Calculated properties

SiO$_{2}$(101) surface (α-cristobalite) bearing 4.9 OH/nm² as single silanols, reaction O-GaEt2* + O3 → O-GaEt(CH2CH2-OOOH)* (oxidant's insertion; following O-H* + GaEt3 → O-GaEt2* + C2H6; the grafted Ga is bonded to one O and one OH of the surface), cell cross-section 1.63 nm² parallel to the surface
functional: r2SCAN+rVV10
Bader charge of reacting C (TS): -0.10 e
Bader charge of reacting H (TS): 0.34 e

bare RuAl(110), etch step CF4(g) → CF3 (on 2 Ru) + F (on 1 Al and 1 Ru) (CF4 breaking its C-F bond), 1.00 nm² cell
functional: r2SCAN+rVV10
remark: r2SCAN+rVV10's magnetism here may be an artefact
q$_{Bader}$(C, reacting atom) at the TS: 2.27 e
q$_{Bader}$(F, reacting atom) at the TS: -0.77 e